First-principles data

## monoclinic ordered GeSe0.2S0.8 (C2/m, no. 12)
HSE06+SOC results
undoped Seebeck coefficient (300 K): 137 μV/K
undoped Seebeck coefficient (600 K): 89 μV/K
undoped Seebeck coefficient (900 K): 68 μV/K

## orthorhombic Ag2 Cd1 S2 Se2 Sn1 (Fmm2, no. 42), negative charge carriers (e⁻)
HSE06+SOC results
Seebeck coefficient at 600 K (doping 1e+18 per cm³): -329 μV/K
Seebeck coefficient at 600 K (doping 1e+19 per cm³): -152 μV/K
Seebeck coefficient at 600 K (doping 1e+20 per cm³): -49 μV/K

## orthorhombic LaTaO4, 4f core orbital of tantalum, reference: tantalum, in space group 229
r2SCAN meta-GGA results
binding energy from the valence band top: 23.31 eV
binding energy shift: 1.71 eV
initial state part of the shift: -0.15 eV
screening part of the shift: 1.86 eV

## rhombohedral Cr4 La1 Se8 (R-3m, no. 166), at 600 kelvin
r2SCAN meta-GGA results
remark: metallic, and in good metals electrons carry most of the heat; the lattice part leaves out scattering by electrons, so may be too high
lattice thermal conductivity: 1.3 W/(m K)
isotopically pure lattice thermal conductivity: 1.3 W/(m K)
lattice thermal conductivity in 100 nm grains: 1.1 W/(m K)
lattice thermal diffusivity: 0.79 mm²/s
isochoric heat capacity: 1.67 MJ/(m³ K)
heat capacity weighted anharmonic linewidth percent of frequency: 3.1

## CaIrSn2 (Cmcm)
r2SCAN meta-GGA results
rms displacement along one axis at 0 K (Ca): 0.053 Å
rms displacement along one axis at 0 K (Ir): 0.031 Å
rms displacement along one axis at 0 K (Sn): 0.036 Å

## monoclinic Rh1 S1 Sn1 (P21/c, no. 14), at 300 kelvin
r2SCAN meta-GGA results
median free path (heat carriers): 130 nm
median speed (heat carriers): 2.8 km/s
median lifetime (heat carriers): 39 ps

## cubic Al1 Ba2 O6 Ta1 (Fm-3m, no. 225)
r2SCAN meta-GGA results
vibrational free energy (50 K): 62 meV/atom
vibrational free energy (100 K): 60 meV/atom
vibrational free energy (200 K): 51 meV/atom
vibrational free energy (298 K): 34 meV/atom
vibrational free energy (600 K): -55 meV/atom
vibrational free energy (1000 K): -229 meV/atom

## rhombohedral Cu1 O3 Ta1 (R-3, no. 148), hole carriers
HSE06+SOC results
remark: The holes are so heavy that they may hop rather than move in bands, which the calculation assumes
highest power factor over relaxation time (300 K): 16 ×10¹⁰ W/(m K² s)
highest power factor over relaxation time (600 K): 16 ×10¹⁰ W/(m K² s)
highest power factor over relaxation time (900 K): 15 ×10¹⁰ W/(m K² s)

## h-MgO
r2SCAN meta-GGA results
electronic permittivity: 2.82
ionic permittivity: 4.06
refractive index: 1.68
birefringence: 0.004
reflectance below the gap: 0.064
electronic polarisability: 1.99 Å³ per formula unit
measured: MgO (Fm-3m): refractive index 1.74 (mean index); MgO (phase not stated): electronic permittivity 2.95 (optical frequencies)

## MgHf3N4 (Pm-3m)
r2SCAN meta-GGA results
highest mode slope: 3.4 cm-1/GPa
highest mode Gruneisen parameter: 1.59
least Gruneisen parameter of modes from 50 cm-1: 1.36
bulk modulus: 258 GPa

## orthorhombic As1 Ba1 Mg1 P1 Sr1 (Cmc21, no. 36)
r²SCAN+SOC results
undoped conductivity over relaxation time (600 K): 1.8e-05 ×10¹⁸ per Ω m s
undoped conductivity over relaxation time (900 K): 0.0022 ×10¹⁸ per Ω m s

## rhombohedral Mg2 O6 Sn1 Zr1 (R3, no. 146)
r2SCAN meta-GGA results
largest longitudinal e: 0.60 C/m²
largest longitudinal d: 2.0 pC/N
largest shear d: 4.6 pC/N
size of hydrostatic d: 3.2 pC/N
largest longitudinal g: 16.8 mV m/N
largest thickness coupling k2: 0.9 %

## triclinic Ho2 O14 S2 Te2 Zn1 (P-1, no. 2)
r2SCAN meta-GGA results
rms displacement along one axis at 298 K (Ho): 0.079 Å
rms displacement along one axis at 298 K (Zn): 0.089 Å
rms displacement along one axis at 298 K (Te): 0.081 Å
rms displacement along one axis at 298 K (S): 0.082 Å
rms displacement along one axis at 298 K (O): 0.106 Å

## Cu2MnSiSe4 (Pmn21)
r²SCAN and HSE06 results
highest polar longitudinal frequency: 425 cm-1

## triclinic Cl2 Nb1 Se2 (P-1, no. 2)
r²SCAN+rVV10 results
rms displacement at 298 K (Nb, a): 0.083 Å
rms displacement at 298 K (Nb, b): 0.076 Å
rms displacement at 298 K (Nb, c): 0.099 Å
rms displacement at 298 K (Se, a): 0.105 Å
rms displacement at 298 K (Se, b): 0.103 Å
rms displacement at 298 K (Se, c): 0.119 Å

## LaBi3S6 (P21/m), holes
r²SCAN+SOC results
remark: The undoped crystal's own electrons and holes change the coefficient by 10 μV/K or more up to 10¹⁸ per cm³ at 900 K, and the second set's often at heavier doping and lower temperature too. Those values hang on the gap, and on giving electrons and holes the same relaxation time. r2SCAN usually makes a gap too narrow. HSE06 gives these bands a gap of 1.32 eV
highest power factor over relaxation time (300 K): 8.4 ×10¹⁰ W/(m K² s)
highest power factor over relaxation time (600 K): 17 ×10¹⁰ W/(m K² s)
highest power factor over relaxation time (900 K): 21 ×10¹⁰ W/(m K² s)